{"formula": "Cd1 Hg2 Se2 Te1", "sg": "I-4m2, no. 119", "xc": "HSE06 with spin-orbit coupling", "HSE06+SOC band gap [eV]": 0.00, "topologically nontrivial band gap calculated with HSE06 [eV]": 0.00}
{"formula": "Al1 Mg2 Zn3", "sg": "R-3m, no. 166", "xc": "DFT-r2SCAN", "RMS Fermi velocity v_F,rms [10⁵ m/s]": 9.49}